Mo deposition on an Mo(321) substrate by thermal ALD with sequential exposures to MoO2I2 and then N2H4, doses: 10 Pa for 2 s then 100 Pa for 10 s, with 5 s purges / a mean-field microkinetic model on rev-vdW-DF2 (worse than guessing on published processes) (remark: this model missed its lab check; every site acts as a step edge in the model; saturation is unsure, as dense layers rebuild the surface; no growth of Mo, with solid MoN favoured; that may be false, as this functional puts deposition too far uphill) / net per-cycle Mo growth at 100 °C 0.00 atoms/nm²